First-principles data

Formula  Space group  System  Theory  Remark  Result
Ti2VRu6Ge3  I4/mmm  -  PBEsol  -  shear modulus 126 GPa; Young's modulus 326 GPa
Si3As2  P6_3/mmc  -  r²SCAN  -  computed band gap 1.25 eV
Ni3Mn2NbO8  C2/m  -  r2SCAN+U  -  formation energy -1.87 eV per atom
MoSe4  P2_1  -  r2SCAN+rVV10  -  formation energy -0.43 eV per atom
Mn2IrPtAlSi  P21/m  (10-1) surface  r²SCAN  -  surface energy 1.61 J/m²
HfTiSbSe6  P312  -  r2SCAN+rVV10  -  volume 24.7 Å³ per atom
LaZrF7  P21  (001) surface  r²SCAN  -  surface energy 0.29 J/m²
Pd6GaSb2  P-62m  -  r²SCAN  -  magnetic moment 0.00 μB per atom
Gd2MnCrO6  P2_1/c  -  r2SCAN+U  -  energy above competing phases 23 meV/atom
Re3OsN  Pmm2  -  r²SCAN  -  formation energy -0.09 eV per atom
Co2Rh3Be4  I4/mmm  -  r²SCAN  -  volume 10.3 Å³ per atom
TiRu3B2  Pnma  -  r²SCAN  -  volume 11.2 Å³ per atom
Zn2O  P2_1  -  r²SCAN  -  computed band gap 0.00 eV
Hf4PtSi5  C2/m  -  r²SCAN  -  density 10.73 g/cm³; energy above competing phases 55 meV/atom; cohesive energy 6.26 eV/atom; states at Fermi level 0.27 per eV per atom
Ti2CO2  Pmn2_1  -  r2SCAN+rVV10  -  density 4.53 g/cm³; energy above competing phases 81 meV/atom; cohesive energy 7.02 eV/atom; states at Fermi level 0.07 per eV per atom
FePd2Ga7  I4/mmm  -  r²SCAN  the magnetic order is undecided  magnetic moment 0.22 μB per atom